At the DFT-PBEsol level, MgCdCu2O4 (space group Cmmm) (remark: doubtful: the cell's symmetry or starting geometry may have kept it from a lower structure) shows a formation energy of -1.14 eV atom⁻¹.

According to DFT-r2SCAN, Be17Ta2 (space group R-3m) has a DOS within ~0.4 eV of E_F of 0.165 states/eV per atom.

At the HSEsol level, the (10-10) SrLa2Cu6 surface (space group P6/mmm) (thickness t = 12.8 Å) shows a DOS within ~0.2 eV of E_F of 0.626 states/eV per atom.

According to DFT-r2SCAN, a Fe-on-Cu substitution in NiCu2Sn4 (space group R-3m) (1 out of 8) has a substitution energy E_sub of 0.30 eV.

At the DFT-r2SCAN level, neutral antisite In on the Al sublattice (next to 4 P) in In5Al2N2P5 (space group Imm2) (28-atom cell, chemical potentials of the pure elements) shows a formation energy E_f of 0.91 eV.

At the r2SCAN+SOC level, the (001) surface of ZrPtGa2 (space group Pnma) (4.9 Å film) shows a work function Φ of 4.46 eV.

According to DFT-r2SCAN, an Al-on-Pb substitution in La2Pd2Pb (space group P4/mbm) (1 out of 6) has a DOS within ~0.4 eV of E_F of 0.560 states/eV per atom.

According to DFT-r2SCAN, the (001) Rh2AsSb surface (space group P2_1/c) (thickness t = 11.5 Å) has a DOS within ~0.2 eV of E_F of 0.636 states/eV per atom.

At the DFT-PBEsol level, Co17NiP9 (space group Cm) shows a DOS within ~0.4 eV of E_F of 0.958 states/eV per atom, a spin polarization P close to the Fermi level of -46.75 % and a largest on-site spin moment of 0.913 μ_B.

At the DFT (LDA) level, an Ir-on-Pd substitution in Ba4PdP2 (space group I-42d) (1 out of 4) shows a theoretical largest gap near E_F of 0.496 eV and a theoretical energy separation between the highest filled and lowest empty states of 0.000 eV.

According to rev-vdW-DF2, the (010) Hg2Zn3Se4Te surface (space group R3m) (thickness t = 6.3 Å) (remark: doubtful: it includes the strain energy of another functional's geometry) has a surface energy σ of 0.35 J/m2.

According to DFT-PBEsol, HfZrN2 (space group C2/m) has a cell volume per atom of 11.6 Å³/atom.